## decomposition of surface-bound CH$_{2}$OH to surface-bound HCHO and hydrogen adatom on Ir(100)
r2SCAN+rVV10//rev-vdW-DF2 results
remark: not checked against measurements
ΔE of reaction with adsorbates at infinite separation: -0.53 eV

## reaction of adsorbed H$_{2}$O with adsorbed I to form adsorbed HI and adsorbed OH on the Al-terminated (10-11) facet of Ni$_{2}$Al$_{3}$
rev-vdW-DF2 results
remark: not checked against measurements
ΔE of reaction with adsorbates at infinite separation: 0.69 eV

## the reaction RhCl(PF3)2* → RhCl(PF3)* + PF3* on Rh(211)
optB88-vdW//rev-vdW-DF2 results
remark: this method puts whole depositions too far uphill; a bond is so stretched that an adsorbate may be little more than its pieces
ΔE of reaction with adsorbates at infinite separation: -0.56 eV

## *N$_{2}$O → *NO + *N on CH$_{2}$CHCH$_{2}$*-precovered Ru(0001), 2.9 CH$_{2}$CHCH$_{2}$* nm⁻², cell cross-section 1.02 nm^2
optB88-vdW//rev-vdW-DF2 results
remark: not checked against measurements
ΔE of reaction with adsorbates at infinite separation: -1.97 eV

## the reaction Al(CH3CH(CH2)CH3)2(Cp)* → Al(CH3CH(CH2)CH3)(Cp)* + CH3CH(CH2)CH3* on Al-terminated NiAl(100)
rev-vdW-DF2 results
remark: this method puts whole depositions too far uphill; a bond is so stretched that an adsorbate may be little more than its pieces; an adsorbate's ring lies on the surface, and has nearly left its metal
ΔE of reaction with adsorbates at infinite separation: -0.48 eV

## reaction Ru(chd)(CO)* → Ru(chd)* + CO* on Al/Ru-terminated RuAl(110), chd: 1,3-cyclohexadiene
rev-vdW-DF2 results
remark: this method puts whole depositions too far uphill
ΔE of reaction with adsorbates at infinite separation: -0.11 eV